DFT results

r²SCAN predicts that YAlSi (space group P6̄m2, #187) (remark: metallic, and in good metals electrons carry most of the heat) has a bulk/shear modulus ratio of 1.41, a longitudinal speed of sound of 6.62 km s⁻¹, a v_t of 4.00 km s⁻¹, a mean sound velocity v_m of 4.42 km s⁻¹, a θ_Debye of 484 K and a minimum lattice contribution to the thermal conductivity of 1.1 W/(m·K).

r²SCAN gives Ni₈Rh (space group I4/mmm, #139) (remark: metallic, and in good metals electrons carry most of the heat) a bulk/shear modulus ratio of 2.05, a longitudinal speed of sound of 6.17 km s⁻¹, a v_t of 3.36 km s⁻¹, a mean sound velocity v_m of 3.74 km s⁻¹, a θ_Debye of 502 K and a minimum lattice contribution to the thermal conductivity of 1.5 W/(m·K).

r²SCAN+rVV10 predicts that Dy(OH)₂Cl (space group P2₁/m, #11) has a bulk/shear modulus ratio of 2.01, a longitudinal speed of sound of 4.11 km s⁻¹, a v_t of 2.24 km s⁻¹, a mean sound velocity v_m of 2.50 km s⁻¹, a θ_Debye of 330 K and a minimum lattice contribution to the thermal conductivity of 0.94 W/(m·K).

r²SCAN gives BaPdPt₂In₄ (space group R3̄m, #166) (remark: metallic, and in good metals electrons carry most of the heat) a bulk/shear modulus ratio of 2.36, a longitudinal speed of sound of 3.30 km s⁻¹, a v_t of 1.72 km s⁻¹, a mean sound velocity v_m of 1.92 km s⁻¹, a θ_Debye of 200 K and a minimum lattice contribution to the thermal conductivity of 0.46 W/(m·K).